tetragonal silver zinc indium sulfide (AgZn2InS4) (I-42m, No. 121) by HSE06 -> theoretical E_g (direct) 2.18 eV, theoretical band gap in the presence of spin-orbit coupling 2.17 eV [experiment: Ag0.5In0.5ZnS2 (alloy): optical gap = 1.95 eV (solid solution of ZnS and AgInS2)]